Computed values

thermal atomic layer deposition of Ru on Ru(10-15) from Ru(Me-amd)2(CO)₂ and CH₃OH, with the metal precursor dosed first, doses: 10 Pa for 2 s then 100 Pa for 10 s, with 5 s purges, Me-amd: N,N'-dimethylacetamidinate; a mean-field microkinetic model on r²SCAN+rVV10//rev-vdW-DF2 (worse than guessing on published processes) (remark: this model missed its lab check; every site acts as a step edge in the model; the precursor already loosens a ligand as it lands; the model has no sink for the precursor's carbon, so any that stays limits growth; no growth of Ru, with solid C favoured; that may be false, as this functional puts deposition too far uphill); net growth per cycle (GPC) of Ru at 200 °C: 0.00 atoms/nm²; net growth per cycle (GPC) of Ru at 300 °C: 0.00 atoms/nm²; net growth per cycle (GPC) of Ru at 400 °C: 0.00 atoms/nm²